DFT results

Formula & Case & Theory & Remark & Result \\
\hline
the reaction Ru(acac)* → Ru* + acac* on Ru(10-11) & acac: acetylacetonate & harmonic transition-state theory on rev-vdW-DF2 & this method missed its lab check on barriers; close to its periodic image, so may depend on the cell's size; the barrier may be too low, as DFT didn't follow the whole path & log10(k$_1$/s⁻¹), forward step, T = 200 °C 5.6; log10(k$_1$/s⁻¹), forward step, T = 300 °C 6.8; log10(k$_1$/s⁻¹), forward step, T = 400 °C 7.6 \\
CHCCH(ads) → CHCC(ads) + H(ads) on the Mo(321) surface & - & harmonic transition-state theory on rev-vdW-DF2 & this method missed its lab check on barriers & log10(k$_1$/s⁻¹), forward step, T = 200 °C 7.6; log10(k$_1$/s⁻¹), forward step, T = 300 °C 8.7; log10(k$_1$/s⁻¹), forward step, T = 400 °C 9.4; log10 of the site-normalized backward rate constant in s⁻¹ at unit coverages, 300 °C 3.4 \\